Calculated properties

At the r2SCAN+rVV10 level, C<sub>28</sub>H<sub>16</sub>Cu<sub>2</sub>F<sub>8</sub>N<sub>2</sub>O<sub>10</sub> (P-1) shows a C 2p orbital occupancy per atom of 2.4, an occupied C 2p band center relative to the valence band maximum of -5.51 eV, an O 2p orbital occupancy per atom of 4.8, an occupied O 2p band center relative to the valence band maximum of -3.92 eV, a F 2p orbital occupancy per atom of 5.2 and an occupied F 2p band center relative to the valence band maximum of -6.51 eV.
According to DFT (r2SCAN), SrAg<sub>2</sub>Ga<sub>2</sub> (I4/mmm) has an Ag 4d orbital occupancy per atom of 9.8, an occupied Ag 4d band centre relative to E<sub>F</sub> of -5.15 eV, a Ga 4s orbital occupancy per atom of 1.4, an occupied Ga 4s band centre relative to E<sub>F</sub> of -6.41 eV, a Ga 4p orbital occupancy per atom of 2.7 and an occupied Ga 4p band centre relative to E<sub>F</sub> of -2.42 eV.
At the DFT (r2SCAN) level, BaPd<sub>5</sub> (P6/mmm) shows a Ba 5p orbital occupancy per atom of 6.0, an occupied Ba 5p band centre relative to E<sub>F</sub> of -12.70 eV, a Pd 4d orbital occupancy per atom of 9.4 and an occupied Pd 4d band centre relative to E<sub>F</sub> of -2.34 eV.
At the DFT (r2SCAN) level, Ac<sub>2</sub>ReO<sub>5</sub> (I4/m) shows an O 2p orbital occupancy per atom of 4.7 and an occupied O 2p band center relative to the valence band maximum of -3.23 eV.